Calculated properties

Pd₂CrNiO₄ [#10]
functional: SevenNet-0 (machine-learned potential)
shear modulus (Hill average): 24.58 GPa
Young's modulus (Hill average): 68.74 GPa

NbWMo₂S₈ [#25], -3% strain along the [010] axis, no transverse cell relaxation
functional: GFN1-xTB (tight binding)
density of states within about 0.4 eV of the Fermi level: 0.321 states/eV per atom
energy relative to the unstrained cell: 5.079 meV/atom
uniaxial stress, positive in tension: -3.411 GPa

Pt₂Ni₂GeSi₃ [#6]
functional: LDA
density of states within about 0.2 eV of the Fermi level: 0.353 states/eV per atom

PbBi₂SnO₆ [#146], +2% biaxial strain in (10-10), no Poisson relaxation
functional: RPBE
remark: doubtful: the k-points may have missed a band edge, or a crossing of bands
mean electron effective mass: 0.90 electron masses